## a-Al2O3 (7.2 OH/nm²), reaction [C6H5N]H* + Mo(NMe2)4 → [C6H5N]Mo(NMe2)3* + HNMe2 (Mo(NMe2)4 = tetrakis(dimethylamido)molybdenum) at a full inhibitor layer of aniline (bound by aniline + OH* → C6H6N* + H2O; 4.5 per nm²), less one molecule per cell,, A = 1.11 nm² per cell
HSE06-D3(BJ)//r2SCAN+rVV10 results
remark: not checked against measurements; one patch of a glass that a learned potential made; the separated products may be too high; the slab has a lower form
reaction energy (from the separated reactants to the separated products): 1.15 eV

## Mo(110) (clean surface), MoOCl4 adsorbed on a full inhibitor layer of 3-hexyne (bound by hexyne → C6H9* + ½ H2; 3.3 per nm²), A = 1.54 nm² per cell
r2SCAN+rVV10 results
remark: not checked against measurements; the adsorbed precursor is ionized, so this holds only at about one per cell
molecular adsorption energy (negative if bound): -1.95 eV

## aqueous-phase reaction [Hg(NH3)5]²⁺ + NH3 → [Hg(NH3)6]²⁺
ωB97M-V/C-PCM//B3LYP-D4 with no outer waters results
remark: the same calculation in ωB97M-V/SMD missed its lab check
log10 of the binding constant at 25 °C: -1.9

## interstitial H near the interface of SiO2 on the polar faces of 4H-SiC, 1.0 Å into the 4H-SiC from interface 1, the Si face, (0001), of 4H-SiC against SiO2, bonded to 1 C + 1 Si at charge +1, bonded to 3 Si at charge -1
DFT-HSE06 results
remark: one site in one model; this method missed its lab check
isotropic Si-29 hyperfine coupling of the atom with the most spin (charge state 0): -316.0 MHz

## gaseous Sn(OtBu)3⁻, singlet, anion of: tris(tert-butoxo)tin
ωB97X-D3(BJ) results
Hirshfeld charge on the Sn atom: 0.29 e
least positive Hirshfeld charge on one tert-butoxo ligand: -0.46 e
most positive Hirshfeld charge on one tert-butoxo ligand: -0.41 e

## amorphous InGaZnO4 of low density (4.75 g/cm³), Ga atom (bonded to 4 O at 1.81 to 1.91 Å) (the 3rd highest in coupling of 3 such), defect-free, quenched sample 6
HSE06 on r2SCAN geometries results
remark: such values missed their lab check; a learned potential made the glass
quadrupole coupling C_Q of ⁷¹Ga: -16.2 MHz

## HCHO adsorbed on amorphous SiO2 with 4.1 OH per nm², coverage 0.69 per nm², reacted: its O on 1 Si, its C on 1 O, inserted into a surface bond, and in the surface 1 Si-O bond opened
RPBE-D3//r2SCAN+rVV10 results
remark: the same calculation in r2SCAN+rVV10 missed its lab check; one small patch, and a learned potential made the glass; the surface is metastable, as it has a lower form; other products may be lower
reactive adsorption energy from the gas (negative if exothermic): -1.33 eV

## Hf(OMe)4 adsorbed on bare W(110), intact molecule, surface coverage 0.88 nm^-2
r2SCAN+rVV10 results
deformation energy of the surface: 0.55 eV
deformation energy of the adsorbate: 3.26 eV
interaction energy of the deformed adsorbate and surface: -7.54 eV
nonlocal dispersion term of the adsorption energy: -0.98 eV

## cobalt disilicide (Fm-3m), fluorite-type structure, under a constant hydrostatic pressure of 8 GPa, in shear on (001) along [110], other stresses relaxed, stress and strain counted from the hydrostatic state
DFT-r2SCAN results
remark: past the first instability in r2SCAN
strain normal to the plane (at 14% shear strain): -1.6 %
strain normal to the plane (at 15.8% shear strain): -1.9 %
strain normal to the plane (at 16.6% shear strain): -2.1 %
strain normal to the plane (at 17.5% shear strain): -2.1 %
strain normal to the plane (at 21% shear strain): -2.3 %
strain normal to the plane (at 24.5% shear strain): -2.2 %

## (111)-oriented germanium in which every top surface atom carries one H atom, etch step (*Ge)3GeH + HBr(g) → (*Ge)3GeBr + H2(g) (HBr replacing H), simulation cell of 1.25 nm²
r2SCAN+rVV10 results
remark: its k-points omit Γ, so the gap may be too wide
highest occupied level of the slab (before the step, relative to vacuum): -4.69 eV
lowest unoccupied level of the slab (before the step, relative to vacuum): -3.20 eV
highest occupied level of the slab (after the step, with any gaseous product gone, relative to vacuum): -4.98 eV

## polar o-HfO2 with 3.12% of the cations replaced by C, stress-free, one Hf31CO64 SQS, monodomain, 1 = long axis, 3 = polarization direction with fluorite as the nonpolar reference
DFT-HSE06 results
remark: not checked against measurements
piezoelectric constant d33: -0.9 pm/V
piezoelectric constant d31: -4.0 pm/V
piezoelectric constant d32: -1.6 pm/V
piezoelectric constant d15: -3.7 pm/V
piezoelectric constant d24: 4.8 pm/V
piezoelectric constant d33,f of a clamped film (along c): -2.47 pm/V

## reaction Ru(chd)(CO)2* → Ru(chd)(CO)* + CO* on Ru/Si-terminated CsCl-type RuSi(110), chd: 1,3-cyclohexadiene
harmonic transition-state theory on rev-vdW-DF2 results
remark: this method missed its lab check on barriers
log10 of the forward rate constant in s⁻¹ (200 °C): 10.6
log10 of the forward rate constant in s⁻¹ (300 °C): 10.9
log10 of the forward rate constant in s⁻¹ (400 °C): 11.1
log10 of the backward rate constant in s⁻¹ (300 °C, per site at unit coverages): 7.3

## amorphous In-Ga-Zn-O (In:Ga:Zn = 1:2:1), O atom (neighbours Ga at 1.82 Å (which has 4 O), In at 2.06 Å (4 O), In at 2.24 Å (5 O); 3.21 Å from the defect) at an O vacancy (charge +2; the missing O was bonded to 2 Ga and 1 Zn; nearest metals Zn at 2.1 Å, Ga at 2.7 Å, Ga at 2.9 Å, Ga at 3.3 Å and Ga at 3.3 Å)
HSE06 on r2SCAN geometries results
remark: such values missed their lab check; a learned potential made the glass; includes a lasting rearrangement of the glass; the sign means little, as η is near 1
quadrupole coupling C_Q of ¹⁷O: 4.93 MHz
field-gradient asymmetry η: 0.91

## interstitially incorporated Ni in amorphous SiO2, q = 0, mean over supercells
DFT-r2SCAN results
remark: a learned potential made the glass
Bader charge of Ni (at the start of migration): 0.31 e
net spin moment (at the start of migration): 0.5 μB
distance from Ni to its nearest atom (at the start of migration): 1.79 Å
strain energy of the glass (at the start of migration): 4.02 eV

## the gas-phase reaction AlH2(OtBu) → AlH2 + OtBu
PBE0-D3(BJ) results
remark: not checked against measurements
bond dissociation enthalpy at 298 K: 461.3 kJ/mol
reaction entropy at 298 K and 1 bar: 162 J/(mol K)

## SiC (polytype 4H, P63mc) with 3.8×10²⁰ cm⁻³ of Ge impurities at 0.781% occupancy of the Si sublattice, ordered neutral h-site dopants, 4 C neighbors, undoped-host lattice (r2SCAN), site sym. 3m, w/o SOC
LAK on r2SCAN geometries results
remark: not checked against measurements; another form is close in energy, and other methods may prefer it
dopant scattering potential for electrons (rms matrix element times cell volume, between states 1.18 Å⁻¹ apart and 0.00 eV from the band edge): 4 eV Å³

## aluminum nitride, Zr incorporated on the Al sublattice (Zr_Al), total spin moment of 1 μB in the 0 charge state and 2 μB in the -1 charge state
DFT-HSE06 results
remark: such values missed their lab check
relaxation energy (charge 0, from the geometry of charge -1): 0.73 eV
Huang Rhys factor (charge 0, from the geometry of charge -1): 15
effective phonon energy (charge 0, along the 0/-1 configuration coordinate): 41 meV
relaxation energy (charge -1, from the geometry of charge 0): 0.67 eV
Huang Rhys factor (charge -1, from the geometry of charge 0): 14
effective phonon energy (charge -1, along the 0/-1 configuration coordinate): 40 meV

## bare Ir(111), Cl atom (in BCl2; bonded to B, and to Ir of the surface) of the adsorbed product of the step BCl3 → BCl2* + Cl*, coverage 0.98 per nm²
RPBE ΔSCF on r2SCAN+rVV10 geometries results
remark: its lab check passed, but had no case like this; the product may have lower forms
core-level Cl 2p3/2 binding energy (from the Fermi level, calibrated to one measured line): 198.68 eV

## amorphous In-Ga-Zn oxide (In:Ga:Zn = 3:1:2), O atom (bonded to 2 In and 2 Zn at 2.04 to 2.19 Å), defect-free, quenched sample 6
DFT-r2SCAN results
remark: such values missed their lab check; a learned potential made the glass
quadrupole coupling C_Q of ¹⁷O: -3.92 MHz
field-gradient asymmetry η: 0.47

## aqueous conversion of [Ti(HCO3)(OH)3(H2O)2] (octahedral, singlet, ligand bound by 1 O, protonated at O) to [Ti(CO3)(OH)2(H2O)2] (octahedral, singlet, ligand bound by 2 O), balanced by liquid water; ligand, in any protonation state: carbonate
ωB97M-V/SMD//B3LYP-D4 with 12 explicit outer waters and a learned potential's vibrations results
remark: not checked against measurements; unsure by about 10 kJ/mol
standard Gibbs energy change at 25 °C: 9.0 kJ/mol

## amorphous indium zinc oxide with an atomic In:Zn ratio of 5:1, In atom (bonded to 6 O; 3.99 Å from the defect) at an O vacancy holding one H (charge +1; as H on metal; the missing O was bonded to 3 In and 1 Zn; nearest metals In at 2.0 Å, Zn at 2.5 Å, In at 2.6 Å, In at 2.8 Å and In at 3.0 Å)
HSE06 on r2SCAN geometries results
remark: such values missed their lab check, which had only other elements; a learned potential made the glass
quadrupole coupling C_Q of ¹¹⁵In: -203 MHz

## the aqueous equilibrium [Al(H2O)6]³⁺ + C2O4²⁻ ⇌ [Al(C2O4)(H2O)4]⁺ + 2 H2O, ligand, in any protonation state: oxalate
r2SCAN-D4/SMD//B3LYP-D4 with no outer waters results
remark: the same calculation in ωB97M-V/SMD missed its lab check; the method's mean absolute error on like measurements is 8.8 log units
log10 of the binding constant at 25 °C: 23.2

## amorphous indium gallium oxide with an atomic In:Ga ratio of 3:1, O atom (neighbours In at 2.11 Å (which has 5 O), In at 2.12 Å (6 O), In at 2.21 Å (6 O), In at 2.45 Å (6 O)), pristine, quenched model 2, 1 eV broadening, energies calibrated against the measured ZnO peak
r2SCAN with half a core hole results
remark: not checked against measurements; a learned potential made the glass
peak cross-section of the O K-edge absorption (1st of 3 peaks): 1.42 Mb
peak cross-section of the O K-edge absorption (2nd of 3 peaks): 1.13 Mb
peak cross-section of the O K-edge absorption (3rd of 3 peaks): 0.95 Mb

## Si0.5Ge0.5(100)-(2×1), with one Cl on each dimer atom, etch step (*Ge)(*Si)SiCl2 → the surface without it + SiCl2(g) (SiCl2 leaving; once the site has reacted with 1 Cl2), surface area of 1.22 nm² per cell
RPBE//r2SCAN+rVV10 results
remark: r2SCAN+rVV10 missed its lab check on barriers; a lower path may exist; includes the strain of a crowded layer; no saddle was found; one random arrangement of the alloy
activation barrier: 0.08 eV
overall barrier (largest rise from any state to a later one, desorption included): 0.29 eV

## sinoite (disilicon dinitride oxide), vacancy on the Si sublattice (V_Si), M_tot = 1 μ_B at q = -1, M_tot = 0 μ_B at q = -2, metastable state at q = -1
HISS + one-dimensional multiphonon theory with HSE06 coupling results
remark: one charge is never the lowest (negative U); from an extrapolated curve; other routes probably dominate; such values missed their lab check badly, and real capture can be far faster
direct multiphonon capture cross-section at 300 K (hole capture at charge -2): 1.4e-18 cm²

## diffusion of the Si vacancy along the (114)[1-10] symmetric tilt grain boundary in C11b MoSi2
DFT-PBEsol results
remark: not checked against measurements
migration barrier (along [1-10]): 0.27 eV
migration barrier (along [22-1]): 2.50 eV
migration barrier in the easiest direction minus the bulk's: -0.31 eV
migration barrier in the easiest direction minus the bulk's, plus the segregation energy: -2.87 eV

## Ru(0001) (clean surface), reaction Hf(NO3)4 → HfN4O12* (with its ring open) at a full inhibitor layer of (dimethylamino)trimethylsilane (bound by SiMe3(NMe2) → SiC5H14N* + ½ H2; 1.9 per nm²), 1.57 nm² periodic slab, gas held at 10 Pa
transition-state theory on rev-vdW-DF2//r2SCAN+rVV10 results
remark: not checked against measurements; from a constrained structure, not a true saddle; other bonds change too; the inhibitors move aside, over an unknown barrier; the rate leaves out the wait in a deeper state, so may be far too fast; the top may be a constrained point on the way into the layer; with estimated vibrations
log10 of the reverse rate constant in s⁻¹ (250 °C): -20.8
log10 of the reaction probability per collision (250 °C): 0.0

## a-TiO2 (4.1 OH/nm²), reaction O-H* + MoCl5 → O-MoCl4* + HCl at a full inhibitor layer of aniline (bound by aniline + OH* → C6H6N* + H2O; 2.7 per nm²), 1.46 nm² periodic slab, gas held at 10 Pa
transition-state theory on HSE06-D3(BJ)//r2SCAN+rVV10 results
remark: not checked against measurements; from a constrained structure, not a true saddle; its electronic state is in doubt; one patch of a glass that a learned potential made; the products lie above the transition state; with estimated vibrations
log10 of the net rate per site in s⁻¹, ignoring competing reactions (250 °C): 3.9
log10 of the net rate per site in s⁻¹, ignoring competing reactions (400 °C): 3.6
log10 of the net rate per site in s⁻¹, ignoring competing reactions (550 °C): 2.8

## adlayer of dmbd on Al-terminated RuAl(100), 1.61 nm² cell, dmbd: 2,3-dimethylbutadiene
rev-vdW-DF2 results
remark: a forced packing, past saturation
work function (3.7 per nm²): 3.84 eV
mean Bader charge per adsorbate (3.7 per nm²): -1.16 e
work function (4.3 per nm²): 3.94 eV
mean Bader charge per adsorbate (4.3 per nm²): -1.30 e

## Cu monomer on Co(0001) with a quarter of the first-layer atoms replaced by Ni
r2SCAN+rVV10 results
remark: this method missed its lab check on metal adatoms; the added element's arrangement is assumed
adsorption energy from the free atom (negative if bound): -3.299 eV

## amorphous In-Ga-Zn-O (In:Ga:Zn = 10:1:1), O atom (bonded to 3 In and 1 Ga at 2.10 to 2.17 Å), undefected host, quenched structure no. 2
LAK on r2SCAN geometries results
remark: such values missed their lab check; a learned potential made the glass
quadrupole coupling C_Q of ¹⁷O: 2.05 MHz

## zinc oxide, vacancy on the Zn sublattice (V_Zn), charge 0, spin 1, about Cs symmetry, nucleus: O with 4 Zn at 1.96 to 1.98 Å, 3.02 Å from the atom with the most spin, mean of 2 alike
DFT-HSE06 results
net p spin on the atom (in its PAW sphere): 0.026 electrons